Computed values

Crystal, Symmetry, Theory, Result
Al2Au4Sr, I4/mmm, r2SCAN, N(E_F) 0.31 per eV per atom
Ir3RuCr4, I4/mmm, r2SCAN, magnetic moment 0.00 μ_B/atom
Al4Pt3Y2Si, P-4m2, r2SCAN, bare intraband plasma frequency ħω_p 4.74 eV; minimum unscreened plasma energy over polarizations 2.54 eV; lowest volume plasmon energy E_p 16.13 eV; plasmonic quality factor −ε_1/ε_2 at 633 nm 0.22; α_s (opaque sample) 38 %; visible light transmission (VLT) through a 10 nm film 29 %
Pa2ThLa3N6, C2/m, r2SCAN, volume 17.1 Å³/atom